PET-OMAD-S (machine-learned potential) predicts that In$_2$Ga$_3$N$_3$As$_2$ (Cm) has a G$_H$ of 48.46 GPa, a VRH-averaged elastic modulus E of 125.7 GPa, a Poisson's ratio from the Hill-averaged bulk and shear moduli of 0.297, a Vickers hardness (empirical model) of 7.317 GPa, an aggregate compressional wave velocity V$_P$ of 5.176 km s⁻¹ and a transverse acoustic velocity v$_T$ in polycrystalline form of 2.783 km s⁻¹.
optB86b-vdW+U gives Te incorporated on the Cl sublattice (site 3 of 6) in FeCl$_3$ (iron chloride) (P1) (1 of 24 replaced) a net magnetic moment of the simulation cell (spin only) of 1 Bohr magnetons and a largest single-site spin moment (m$_{max}$) of 3.983 Bohr magnetons.
r2SCAN+D3(BJ) predicts that Te$_4$BiAs$_3$Cl$_4$ (Cm) has a theoretical band gap E$_g$ of 1.11 eV.
DFT (LDA) gives a 2D form of ordered In$_{0.5}$Ga$_{0.5}$S (Cm) (3 ML) (remark: doubtful) an ionization energy of 5.59 eV.
DFT-r2SCAN predicts that a (11-20)-oriented ordered Cd$_{0.5}$Hg$_{0.5}$S$_{0.5}$Se$_{0.5}$ surface (P3m1) (4.2 Å slab) has an ionization energy of 5.93 eV.
DFT-r2SCAN predicts that Mo$_5$Ge$_3$ (molybdenum germanide) (C2/c) has a density of electronic states g(E) within roughly 0.4 eV on either side of the Fermi level of 0.649 states/eV per atom.
HSEsol gives a (101)-oriented Rb$_2$TeBr$_6$ surface (I4/m) (6.2 Å slab) (remark: doubtful: it includes the strain energy of another functional's geometry) a specific surface energy of 0.05 J m⁻².
DFT-r2SCAN gives a neutral Au vacancy (site 2 of 3) in TaAu5 (P4/mmm) (24-atom cell, Au-rich) an energy of formation of 0.65 eV.
DFT-r2SCAN gives RuPdSi$_4$ (ruthenium palladium silicide) (R-3m) an a of 4.028 Å and a cell parameter along the c axis of 19.67 Å.
r2SCAN+SOC predicts that La incorporated on the Ba sublattice in Ba-Pt-Bi compound BaPtBi$_3$ (P1) (1 of 6 replaced) has a density of electronic states g(E) within roughly 0.4 eV on either side of the Fermi level of 0.495 states/eV per atom.
rVV10 gives SrThBr$_6$ (strontium thorium bromide) (Pmma) (remark: doubtful) a m$_e$* of 5.68 mₑ.
DFT-r2SCAN predicts that TaTi$_7$Si$_7$Ge (Pm) has a density of electronic states g(E) within roughly 0.4 eV on either side of the Fermi level of 0.533 states/eV per atom.